Computed values

When NbO₄Y(001) surface (P2/c) (slab thickness = 5.3 Å) is calculated with HSE06@PBE, the electron affinity is 2.4 eV.

When a sheet of In2SeS is calculated with DFT-PBE (remark: doubtful), the electron affinity is 4.2 eV.

When a two-dimensional crystal of Ge₂Sc₂Se₅ (P-3m1) (1-layer-thick film) is calculated with rVV10, the electron affinity is 5.0 eV.

When a two-dimensional crystal of AlGa₃Se₂Te₂ is calculated with vdW-DF2 (remark: doubtful), the electron affinity is 3.6 eV.

When a sheet of HfSnS4 is calculated with SCAN, the electron affinity is 6.2 eV.

When AlAs₄Ga₃(010) surface (Cm) (slab thickness = 7.9 Å) is calculated with PBE0@PBE, the electron affinity is 3.3 eV.

We ran HSE06@PBE on zinc blende CdS(110) surface (F-43m) (slab thickness = 6.3 Å) and found that its electron affinity is 4.0 eV. Experiment gives CdS (P63mc) an electron affinity of 4.5 eV (n-type).

We ran DFT (LDA) on IIn(001) surface (Cmcm) (slab thickness = 7.0 Å) and found that its electron affinity is 3.7 eV.

We ran vdW-DF-cx on WZ AsIn(10-10) surface (slab thickness = 14.9 Å) and found that its electron affinity is 4.5 eV. Experiment gives AsIn (F-43m) an electron affinity of 4.9 eV (300 K).

We ran HSE06+D3(BJ) on O₂PbZn(010) surface (P2₁/m) (slab thickness = 16.5 Å) (remark: doubtful: the cells may differ in a second way, such as a distortion that only some of them made, so their differences needn't come from the stated change) and found that its electron affinity is 2.8 eV.

When the (010) surface of Na3ScCl6 (P21/c) (7.2 Å film) is calculated with DFT-PBE, the electron affinity is 3.4 eV.

We ran DFT-PBE on Si(001) surface (slab thickness 5.5 Å, H-passivated) and found that its electron affinity is 3.4 eV.

We ran DFT-PBE on Cd₃S₅Zn₂(010) surface (Cm) (slab thickness = 6.0 Å) and found that its electron affinity is 4.0 eV.

When a two-dimensional crystal of SSeW (R3m) (2 layers thick) is calculated with HSE06@PBE (remark: doubtful), the electron affinity is 4.3 eV.

We ran PBEsol+D3(BJ) on a sheet of As2S3 (P21/c) (2 layers) and found that its electron affinity is 4.1 eV.

When a two-dimensional crystal of InS (C2/m) (1-layer-thick film) is calculated with PBE+D3(BJ), the electron affinity is 3.7 eV.